{"compound": "MgLaCuAu intermetallic", "space_group": "R3m", "method": "PBEsol", "resistivity ρ at 300 K [micro-ohm cm]": 23.7}
{"compound": "LaNi intermetallic", "space_group": "Cmcm", "method": "PBEsol", "resistivity ρ at 300 K [micro-ohm cm]": 33.0}
{"compound": "Ag2Pd3Zn intermetallic", "space_group": "P4/mmm", "method": "r²SCAN", "resistivity ρ at 300 K [micro-ohm cm]": 2.7}
{"compound": "CaAg3Al2", "space_group": "Cmmm", "method": "r²SCAN", "resistivity ρ at 300 K [micro-ohm cm]": 11.6}
{"compound": "TiV2N", "space_group": "P4/nmm", "method": "PBEsol", "resistivity ρ at 300 K [micro-ohm cm]": 33.8}
{"compound": "titanium oxide Ti6O", "space_group": "P-31m", "method": "r²SCAN", "resistivity ρ at 300 K [micro-ohm cm]": 65.6}
{"compound": "RbSrMg4 intermetallic", "space_group": "F-43m", "system": "lattice parameters set to BaSrMg4 values", "method": "r²SCAN", "resistivity ρ at 300 K [micro-ohm cm]": 28.6}
{"compound": "barium zinc aluminum silicide BaZnAlSi2", "space_group": "I-4m2", "method": "r²SCAN", "resistivity ρ at 300 K [micro-ohm cm]": 42.7}